[HSE06 on r2SCAN geometries] a-InGaZnO4, In atom (neighbours O at 2.13, 2.13, 2.18, 2.20, 2.23 and 2.37 Å; nearest metal Ga at 2.99 Å; 4.37 Å from the defect) at interstitial H (charge 0; as H on metal; nearest metals Zn at 1.7 Å, In at 2.2 Å, Ga at 2.7 Å, Ga at 3.1 Å and Ga at 3.2 Å) (remark: a learned potential made the glass; the structure isn't a minimum in HSE06; this form is never the stable one in HSE06): site-projected s spin magnetisation (PAW sphere) = -0.001 electrons, atomic p spin population (PAW sphere) = 0.000 electrons, n_d↑ − n_d↓ in the atom's PAW sphere = 0.000 electrons